{"compound": "Cd5ZnS4Te2", "space_group": "No. 156", "system": "neutral point defect Va(Cd) (site 4 of 5), 36-atom simulation cell, with respect to the elemental phases", "method": "PBEsol", "formation energy [eV]": 1.12}